Simulation summary

N12-SX predicts that the (11-20) face of NaAcTe2 (space group R-3m, rhombohedral) (9.4 Å thick film) has a calculated smallest direct gap of 2.540 eV.